Simulation summary

Calculations on B at the Σ3 (112)[1-10] symmetric tilt grain boundary (coherent twin) in bcc W (at interstitial sites, 1.36 atoms nm⁻² of solute) with r²SCAN yield a minimum B-W distance of 2.08 Å, a Bader charge on the boron solute of -1.30 e and a change in grain boundary normal expansion with respect to the clean boundary of 0.07 Å.